DFT results

Task: estimate the DD-RSH-CAM result for interstitial Mo in GaAs (remark: a lower state may be missing; this method missed its lab check on levels).
Answer: PL band width W(300 K) for hole capture by the 0 state 0.23 eV

Task: estimate the DD-RSH-CAM result for Cr on Cd's site in zinc-blende CdS (F-43m) (remark: this method missed its lab check on levels).
Answer: FWHM at 300 K of the luminescence from electron capture by a centre of charge +1 0.44 eV

Task: estimate the DD-RSH-CAM result for interstitial Si in AlSb (remark: a lower state may be missing; a charge may not be stable; this method missed its lab check on levels).
Answer: PL band width W(300 K) for hole capture by the 0 state 0.29 eV

Q: What does DD-RSH-CAM give for a Zr dopant on an Al site in AlAs (remark: this method missed its lab check on levels)?
A: The PL band width W(300 K) for hole capture by the 0 state is 0.21 eV.

Task: estimate the hybrid DFT (HSE06) result for a vanadium dopant on a Zr site in baddeleyite (ZrO$_{2}$) (remark: this method missed its lab check on levels).
Answer: FWHM at 300 K of the luminescence from electron capture by a centre of charge 0 0.78 eV

Q: What does hybrid DFT (HSE06) give for a B dopant on a Ca site in cubic CaF$_{2}$ (Fm-3m) (remark: this method missed its lab check on levels)?
A: The PL band width W(300 K) for hole capture by the -2 state is 0.96 eV.

Task: estimate the hybrid DFT (HSE06) result for a Ru dopant on an Al site in rhombohedral perovskite LaAlO$_{3}$.
Answer: FWHM at 300 K of the luminescence from electron capture by a centre of charge +1 0.69 eV

Q: What does hybrid DFT (HSE06) give for a W dopant on a Ga site in alpha-Ga$_{2}$O$_{3}$ (R-3c)?
A: The PL band width W(300 K) for hole capture by the +2 state is 0.74 eV.